DFT results

Q: What does PBE+D3(BJ) give for a 2D sheet of tetradymite-type Bi2Se2Te (1 layer)?
A: The cleavage energy is 0.42 J/m².

Task: estimate the rev-vdW-DF2 result for the (100) surface of MgScSe2I [I-4m2] (8.5 Å film).
Answer: electron affinity 4.53 eV

Task: estimate the GGA-PBEsol result for MnZnO3 [R32].
Answer: lattice constant a 4.999 Å and lattice constant c 13.24 Å

Q: What does PET-OMAD-S (machine-learned potential) give for AlBN2(11-20) surface [P3m1] (7.2 Å film)?
A: The surface energy is 1.10 J/m².

Task: estimate the r²SCAN result for Al2In2BP5(010) surface [Cm] (3.8 Å film).
Answer: mean distance to the nearest neighbour 2.170 Å, distance between the film's outermost nuclei 3.075 Å and shortest distance between two atoms 1.874 Å

Q: What does PET-OMat-S (machine-learned potential) give for the (11-20) surface of MgCd4Se5 [R3m] (6.5 Å film)?
A: The surface energy is 0.32 J/m².

Task: estimate the SevenNet-l3i5 (machine-learned potential) result for tetragonal zirconium dioxide(100) surface (9.0 Å film).
Answer: surface energy 1.27 J/m²
Experimentally, ZrO2 (tetragonal, P42/nmc) has a mean surface energy of 0.9 J/m² (nanostructure, surface enthalpy, nanocrystalline samples, area from XRD crystallite size, oxide melt solution calorimetry).

Q: What does MACE-MPA-0 (machine-learned potential) give for neutral antisite Ni on the Si sublattice (10-fold site) in PdNiSi4 [R-3m] (24-atom cell, from the pure elements) (remark: doubtful: it relaxed to a cell whose proportions differ from the given one's by over 8%)?
A: The formation energy is -0.69 eV.